Computed values

Ta/N co-substituted rutile TiO2 (1 Ti-site Ta and 1 O-site N per 16 f.u.), lowest-energy configuration found, relaxed to zero stress, space group Cm
functional: HSE06 on r2SCAN+rVV10 geometries
remark: not checked against measurements
calculated band gap: 3.13 eV

AbA CaC AcA CbC stacking polytype of 4-layer WSe2, stacking sequence read from the bottom up, capital letters denote anions
functional: HSE06 on r2SCAN+rVV10 geometries
remark: not checked against measurements
calculated band gap: 1.67 eV

polar Pca2₁ phase of ZrO2 with 3.12 cat.% Te, zero stress, single Zr31TeO64 SQS, homogeneous polarization switching via the tetragonal phase
functional: HSE06 on r2SCAN+rVV10 geometries
calculated band gap (at the transition state): 4.54 eV

polar orthorhombic (Pca21) HfO2 with In on 3.12% of the cation sites and Ta on 3.12% of the cation sites, zero stress, single Hf30InTaO64 SQS cell, homogeneous polarization switching with polar and spacer layers interchanged
functional: HSE06 on r2SCAN+rVV10 geometries
calculated band gap (at the transition state): 5.85 eV

cation–anion codoped Pca2₁ Hf0.5Zr0.5O2 (Y on 6.25% of cation sites, F on 3.12% of anion sites), zero pressure, single Hf15Zr15Y2O62F2 SQS realization, uniform (no nucleation or domain walls) switching via Pbcm with through-plane O displacement past the cations
functional: HSE06 on r2SCAN+rVV10 geometries
calculated band gap (at the transition state): 5.70 eV

(11-20) 180° domain wall in wurtzite ZnO, armchair inversion domain boundary, -1% biaxial strain perpendicular to the c axis
functional: r2SCAN+rVV10
remark: not checked against measurements; small changes of the gap are unreliable
calculated band gap (of a single domain, on the supercell's k-mesh): 1.20 eV
calculated band gap (with the walls, on the supercell's k-mesh): 1.20 eV
valence band edge relative to a single domain's: 0.04 eV
conduction band edge relative to a single domain's: 0.04 eV

polar orthorhombic (Pca21) Hf0.5Zr0.5O2 with Sc on 6.25% of the cation sites and compensating vacancies on 1.56% of the O sites, film constrained in plane to the (001) net of the polar phase, biaxially strained by +2%, own lowest-energy orientation, alloy modeled by one Hf15Zr15Sc2O63 SQS
functional: PBEsol
remark: not checked against measurements
calculated band gap (counting any defect levels): 3.53 eV

bilayer 3R-WS2 with stacking sequence AbA-BcB from bottom to top, -2% in-plane biaxial strain, sites labeled bottom to top, uppercase for anions and lowercase for cations
functional: HSE06 on r2SCAN+rVV10 geometries
remark: not checked against measurements
calculated band gap: 2.21 eV

wurtzite AlN:Zr with 12.5% cation-site substitution and 4.17% of cation sites vacant for charge compensation, 0 GPa, one Al40Zr6N48 quasirandom supercell, lowest of the unconstrained ferroelectric switching paths found, 48 formula units
functional: HSE06 on r2SCAN+rVV10 geometries
calculated band gap (at the transition state): 3.88 eV

ZrO2:La,Ti (P21/c monoclinic), La on 6.25% and Ti on 3.12% of cation sites, compensating vacancies on 1.56% of O sites, zero pressure, one Zr29La2TiO63 SQS
functional: HSE06 on r2SCAN+rVV10 geometries
remark: not checked against measurements
calculated band gap (counting any defect levels): 4.41 eV

Ca/W co-doped tetragonal ZrO2 (P42/nmc) with 6.25% Ca and 6.25% W on the cation sites, zero pressure, one Zr28Ca2W2O64 SQS
functional: PBEsol
remark: not checked against measurements
calculated band gap (counting any defect levels): 2.84 eV

SrZrO3 in its perovskite form, film orientation: (110), biaxial strain: 0%, SG: P-1
functional: HSE06 on r2SCAN+rVV10 geometries
remark: not checked against measurements
calculated band gap: 5.35 eV